Computed values

r²SCAN predicts that an In atom (bonded to 5 O at 2.08 to 2.22 Å) in indium gallium oxide (amorphous, 3 In per 1 Ga) (defect-free, quenched sample 1) (remark: such values missed their lab check, which had only other elements; a learned potential made the glass) has a ¹¹⁵In C_Q of -256 MHz and an electric-field-gradient (EFG) asymmetry η of 0.81.
rev-vdW-DF2//r2SCAN+rVV10 predicts that the etch step HCl(g) → Cl (on 1 Ti) + H (on 1 O) (HCl splitting its H-Cl bond, starting over Ti and O) on bare anatase TiO2(101) (1.16 nm² cell) (remark: not checked against measurements) has an initial-state adsorption energy E_ads (negative values indicate binding) of -0.49 eV and a ΔE_rxn (separated reactants → product) of -0.89 eV.
HSE predicts that an Al atom (bonded to 4 O at 1.72 to 1.81 Å; 4.6 Å into the amorphous Al2O3 from the interface at the Ga face (0001) of GaN) in a stack of Al2O3 on (0001)-oriented GaN (remark: one small model of the interface; the glass has partly ordered) has a q_Al (IAO, ground state) of 1.35 e.
rev-vdW-DF2 with HSE06 band edges gives a Cr atom occupying a Ge lattice site in cristobalite-like GeSe2 (I-42d, tetragonal) (with the pure elements as reservoirs) (remark: not checked against measurements) a defect formation energy with EF halfway between the VBM and CBM of 0.18 eV and an energetically most favorable charge state, Fermi level halfway between VBM and CBM of 0.00 e.
optB88-vdW//r2SCAN+rVV10 gives the reaction Si-H* + Mo(NMe2)4 → Si-Mo(NMe2)3* + HNMe2 (Mo(NMe2)4 = tetrakis(dimethylamido)molybdenum) on Si(100)-(2×1):H with one H per dimer atom (1.18 nm² cell) (remark: r2SCAN+rVV10 missed its lab check on barriers; a higher saddle may lie on the way) an ETS − E(separated reactants) of -0.15 eV.
optB88-vdW//rev-vdW-DF2 gives CO2* on Al/Co-terminated CoAl(110) (remark: the same calculation in rev-vdW-DF2 missed its lab check) an energy of adsorption (negative = exothermic) of -0.91 eV and a formation energy referenced to gas-phase H2O, CH4 and H2 of 0.96 eV.
r2SCAN with spin–orbit coupling + Boltzmann transport with a constant mean free path gives YPdTl (P-62m, hexagonal) (r2SCAN structure) (remark: the same calculation in r2SCAN missed its lab check; a component's sign depends on the scattering that is assumed; so anisotropic that a polycrystal's value can lie far from the mean) an ordinary low-field Hall coefficient RH for B ∥ a at 295 K (negative for electrons) of -0.947 ×10⁻¹⁰ m³/C, a low-field ordinary Hall coefficient RH at 295 K for B ∥ c of -4.19 ×10⁻¹⁰ m³/C and a directional mean of the ordinary Hall coefficient for ωcτ ≪ 1 at 295 K (RH < 0 for electrons) of -2.03 ×10⁻¹⁰ m³/C.
transition-state theory on r2SCAN+rVV10 gives the reaction Ru(EtCp)2 → C14H17Ru* + H* (by C-H scission; Ru(EtCp)2 = bis(ethylcyclopentadienyl)ruthenium) at a full inhibitor layer of 3-hexyne (bound by hexyne → C6H9* + ½ H2; 3.3 per nm²), less one molecule per cell, on Mo(110) (clean surface) (1.54 nm² cell, gas at 10 Pa) (remark: not checked against measurements; assumes that the H is carried off; with estimated vibrations) a common logarithm of the net per-site reaction rate in s⁻¹ at 150 °C, competition from other reactions ignored of 1.6, a common logarithm of the net per-site reaction rate in s⁻¹ at 250 °C, competition from other reactions ignored of 1.0 and a common logarithm of the net per-site reaction rate in s⁻¹ at 350 °C, competition from other reactions ignored of 0.6.
r²SCAN predicts that Si in an interstitial position in Ti2AlC (P63/mmc, hexagonal) has a Bader charge on Si of -2.63 e, a μ(Si) of 0.0 Bohr magnetons, a relaxation volume ΔV_rel of 7.4 Å^3, a nearest Si–Al separation of 2.35 Å and a nearest Si–Ti separation of 2.81 Å.
ωB97M-V//ωB97X-D3(BJ) gives gaseous ReS2⁺ (triplet, cation of: rhenium disulfide) (remark: the singlet is spin-contaminated, so the true gap may differ much; a ground state's spin is unsure) a S–T gap E_singlet − E_triplet (without ZPVE) of 0.09 eV.
HSE06 ΔSCF on r2SCAN+rVV10 geometries gives a surface Ga atom (bonded to 4 O; 1.2 Å below the surface's top heavy atom; one of 4 alike) of clean amorphous InGaZnO4 surface (remark: its lab check passed, but had no case like this; one small patch, and a learned potential made the glass; its calibration, in a metal, may not carry over) a Ga 2p3/2 BE (vs. E_vac, one-point calibration to experiment) of 1123.30 eV.
ωB97M-V//ωB97X-D3(BJ) predicts that the gas-phase dissociation WOF4(NHMe2) → WF4(NHMe2) + O (remark: not checked against measurements) has a ΔE_diss(0 K) of 7.00 eV.
r2SCAN+rVV10 gives monoclinic (P21/c) ZrO2 with Mg on 3.12% of the cation sites and compensating vacancies on 1.56% of the O sites (clamped to the polar phase's (001) plane at -3% biaxial strain, in its own lowest orientation, one quasi-random Zr31MgO63 cell) a crystallographic density of 5.953 g/cm^3 and an effective polar optical phonon frequency of 375 cm^-1.
binary-encounter-Bethe (BEB) theory on Hartree-Fock orbitals with an ωB97M-V threshold predicts that gaseous MoO(OEt) (name: ethoxooxomolybdenum) (remark: not checked against measurements; Hartree-Fock's electronic state may differ from DFT's) has an electron-impact total ionization cross section (TICS) at 50 eV of 11.3 Å², an electron-impact total ionization cross section (TICS) at 70 eV of 12.2 Å², an electron-impact total ionization cross section (TICS) at 100 eV of 12.2 Å², an electron-impact total ionization cross section (TICS) at 200 eV of 10.1 Å², an electron-impact total ionization cross section (TICS) at 500 eV of 6.17 Å² and an electron-impact total ionization cross section (TICS) at 1000 eV of 3.80 Å².
rev-vdW-DF2//r2SCAN+rVV10 gives F-adsorbed Ru(0001) (θ = 7.9 F/nm², initially adsorbate-free surface) (0.76 nm² cell) (remark: r2SCAN+rVV10 missed its lab check on level shifts) a work function Φ of 6.84 eV and a work function change upon surface modification of 1.60 eV.
CCSD(T)//PBE0-D3(BJ) predicts that the gas-phase reaction RuO2 → RuO + O (remark: not checked against measurements; a large T1 diagnostic; spin-orbit coupling is treated only roughly) has a ΔrH(298 K) of 532.2 kJ/mol.
rev-vdW-DF2 predicts that the reaction iPr-dad* → 2 CH3CH(CH3)NCH* on Al/Ni-terminated NiAl(110) (iPr-dad: 1,4-diisopropyl-1,4-diazabutadiene) has a C–C distance at the transition state (breaking bond) of 1.93 Å, an absolute value of the transition-state imaginary frequency, frozen slab of 444 cm^-1, a Bader charge on the adsorbate in the transition state (net) of -1.67 e and a ZPE(TS) − ZPE(reactant state) of -0.08 eV.
r²SCAN gives an O atom (bonded to 3 Ga; 2.66 Å from the defect) at an O vacancy holding two H (charge 0; as two H on metals; the missing O was bonded to 3 Ga; nearest metals Ga at 1.6 Å, Ga at 2.0 Å, Ga at 2.1 Å, Ga at 3.5 Å and Ga at 3.5 Å) in gallium zinc oxide (amorphous, 5 Ga per 1 Zn) (remark: such values missed their lab check; a learned potential made the glass) a ¹⁷O quadrupolar coupling constant C_Q of 4.21 MHz and an electric-field-gradient (EFG) asymmetry η of 0.59.
a collision-limit estimate on ωB97M(2)//PBE0-D3(BJ) predicts that the gas-phase reaction [In(NEt2)3]2 → 2 In(NEt2)3 (remark: not checked against measurements) has an upper bound on log10(k∞/s⁻¹) at 200 °C of 2.8, an upper bound on log10(k∞/s⁻¹) at 300 °C of 6.2 and an upper bound on log10(k∞/s⁻¹) at 400 °C of 8.5.
transition-state theory on PBE0-D3(BJ) predicts that the gas-phase reaction Zn(NMe2)2 + H2O → Zn(NMe2)(OH) + HNMe2 (remark: not checked against measurements; the saddle lies below the separated products; the reactants first form a complex; the barrier from the reactants' complex may be much higher) has a lg(k′/s⁻¹) at 200 °C and 100 Pa coreactant partial pressure, pseudo-first-order of 6.0, a lg(k′/s⁻¹) at 300 °C and 100 Pa coreactant partial pressure, pseudo-first-order of 5.5 and a lg(k′/s⁻¹) at 400 °C and 100 Pa coreactant partial pressure, pseudo-first-order of 5.1.
transition-state theory on ωB97M-V//r2SCAN+rVV10 with a CCSD(T) cluster correction gives the reaction O-H* + SiMe3(NC4H8) → O-SiMe2(NC4H8)* + CH4 (first ligand exchange) on α-cristobalite SiO2(101) with 4.9 Q3 silanols (single Si-OH) per nm² (1.63 nm² cell) (remark: r2SCAN+rVV10 missed its lab check on barriers) a common logarithm of the rate constant in s⁻¹ for the adsorbed reactant to cross the barrier at 100 °C of -15.2, a common logarithm of the rate constant in s⁻¹ for the adsorbed reactant to cross the barrier at 200 °C of -9.6, a common logarithm of the rate constant in s⁻¹ for the adsorbed reactant to cross the barrier at 300 °C of -5.9 and a common logarithm of the rate constant in s⁻¹ for the adsorbed reactant to cross the barrier at 400 °C of -3.3.
CCSD(T) with measured sublimation enthalpies predicts that the reaction Rh(CH2CHCHCH2)Cp(g) + 1/4 CH3OH(g) → Rh(s) + CpH(g) + CH2CHCHCH2(g) + 1/4 CO(g) has a ΔH_rxn(298 K) of 0.21 eV.
PBEsol on r2SCAN geometries gives substitutional Co in Os (P63/mmc, hexagonal) (remark: not checked against measurements) a dissolution energy of Co, referenced to bulk Co of 0.44 eV.
r2SCAN+rVV10 gives OH_N defect in free-standing single-layer h-BN (remark: a lower bound, as the guest's own compounds aren't counted; not checked against measurements) a neutral formation energy, B-rich, with O from O2 gas and H from H2 gas of -3.29 eV and a neutral formation energy, N-rich, with O from O2 gas and H from H2 gas of -0.61 eV.
r2SCAN+rVV10 predicts that an m-HfO2 (010) slab in vacuum (P21/c, 6 cation layers) (with 2 × (O added as a peroxide) on each face per 26 Å² cell) (remark: not checked against measurements) has a γ_surf (mean of both faces, relative to the crystal and free O2 at 0 K) of 1.7 J/m^2, an excess energy over the bulk monoclinic (P21/c) polymorph and free O2 molecules at 0 K of 473.6 meV per cation, a reaction energy per O added to the bare film as a peroxide from O2 (negative if favourable) of -0.056 eV, a magnitude of the vacuum-level step across the film of 0.01 eV and an IP − IP_bare (each from the bulk valence band edge and averaged over both faces) of -0.11 eV.
PBEsol on rescaled r2SCAN geometries predicts that a free-standing 0.43 nm thick (100) film of Mo3Si (Pm-3n) (3 atomic layers, both faces Mo/Si-terminated, 300 K, current along the more conductive in-plane <100> axis) (remark: not checked against measurements) has a ballistic-limit G/W of 5.67 G₀/nm, an area-normalized ballistic conductance of 1.03 ×10¹⁵ S/m², a Sharvin conductance per unit area relative to the bulk value of 1.27, a ratio of electrical conductivity to that of the bulk for a common constant relaxation time of 0.891 and a majority-spin fraction of the ballistic conductance of 48 %.
rev-vdW-DF2//r2SCAN+rVV10 predicts that the reaction 1/2 F2(g) → F(surface) on F-adsorbed Al(111) (θ = 21.8 F/nm², initially adsorbate-free surface) (0.83 nm² cell) (remark: r2SCAN+rVV10 missed its lab check; a rebuilt layer, which a real surface needn't reach) has an avg. reaction energy, zero to current coverage of -4.57 eV and a mean reaction energy between 14.5 nm⁻² and this coverage of -4.70 eV.
HSE predicts that Pt on Si's site in GeSi3 (P-4m2) (an ordered alloy, on the 1c site with 4 Si neighbours at a mean 2.36 Å) (remark: spin-orbit coupling matters here, and is left out; less sure for a partly filled d or f shell; this method missed its lab check) has a (0/+1) defect level above the top of the valence band of 0.22 eV, a (0/+1) defect level below the bottom of the conduction band of 0.71 eV, a (−1/0) defect level above the top of the valence band of 0.68 eV and a (−1/0) defect level below the bottom of the conduction band of 0.25 eV.
HSE predicts that the vacancy-Al pair (V(C)–Al(Si)) in 4H-SiC (4H polytype, charge 0, spin 1/2, on the hexagonal site of C and the quasi-cubic site of Si, about Cs symmetry, nucleus: Si with 4 C at 1.88 to 1.89 Å, 3.04 Å from the atom with the most spin, mean of 2 alike) has a site spin magnetisation (Voronoi-cell integration) of 0.016 electrons, a s contribution to the site's PAW-sphere spin magnetisation of 0.002 electrons, a net p-electron spin within the atom's projector augmented-wave sphere of 0.004 electrons and an atomic d spin population ρd (PAW sphere) of 0.003 electrons.
HSE06 (relaxed in HSE06) predicts that F on O's site in amorphous In-Ga-Zn oxide (In:Ga:Zn = 1:1:2) (at an O site originally bonded to Zn at 1.98 Å, In at 2.11 Å, Zn at 2.13 Å, In at 2.21 Å) (remark: a learned potential made the glass; not checked against measurements; one site in one model) has a (−1/+1) defect level below the bottom of the conduction band of -1.01 eV.
r2SCAN+rVV10 predicts that the band of the O-H stretch of hydrogen-bonded OH bonded to two Al (the lower in wavenumber of 2 such; one mode per cell) at the reacting site after the step O-H* + Hf(MeCp)2Me(OMe) → O-Hf(MeCp)2(OMe)* + CH4 on α-Al2O3(0001) (hydroxylated, bridging OH: 15.3 nm⁻²) (1.4 nm² cell) (remark: the product may have lower forms) has a mean bond distance of the stretching bonds of 0.971 Å, a Cartesian spring constant between the bonded atoms along the internuclear axis of 42.4 eV/Å² and a H-bond length d(H···O) of 1.70 Å.
optB88-vdW//rev-vdW-DF2 gives the elementary step CH3CH* + * → CH2CH* + H* on θ-CuAl2(001) with Al termination (remark: the same calculation in rev-vdW-DF2 missed its lab check) a reaction barrier measured from the adsorbed reactant of 1.47 eV.